Within r²SCAN, Ag3Co3Al (R3m) is found to have a calculated band gap E<sub>g</sub> of 0.00 eV.
Mn5FePt2Ni8 (P-1) (-3% biaxial strain in the (001) plane) was studied in r²SCAN, where its density of electronic states g(E) within roughly 0.4 eV on either side of the Fermi level equals 0.550 states/eV per atom, its spin polarization P close to the Fermi level equals -35.66 % and its maximum site-projected spin moment equals 3.723 μB.